Computed values

crystalline TaZn/amorphous Al₂O₃ interface, with 4.5 interfacial O atoms per nm²; r2SCAN with HSE06 band edges (remark: a learned potential made the glass; doubtful); p-type Schottky barrier height 3.84 eV
crystalline TaAlC2 on amorphous HfSiO4 with 7 O/nm² between them; r2SCAN with HSE06 band edges (remark: a learned potential made the glass; doubtful); p-type Schottky barrier height 4.41 eV
amorphous SiO₁.₂₂N₀.₅₂ on top of 4H-SiC; r2SCAN with hybrid band edges (remark: a learned potential made the glass); hole barrier from 4H-SiC into SiO1.22N0.52 0.978 eV
CaNb/amorphous HfSiO₄ interface; r2SCAN with HSE06 band edges (remark: a learned potential made the glass; doubtful); p-type Schottky barrier height 5.135 eV
amorphous Y₀.₈B₀.₂O₁.₀₉N₀.₂₇ on top of GaN; r2SCAN with hybrid band edges (remark: a learned potential made the glass); hole barrier from GaN into Y₀.₈B₀.₂O₁.₀₉N₀.₂₇ 0.197 eV
largely disordered Hf₃Cu/amorphous Al₂O₃ interface, with 2 interfacial O atoms per nm²; r2SCAN with HSE06 band edges (remark: a learned potential made the glass; doubtful); p-type Schottky barrier height 4.674 eV
Ru3Zn on amorphous SiO2; r2SCAN with HSE06 band edges (remark: a learned potential made the glass; doubtful); p-type Schottky barrier height 5.118 eV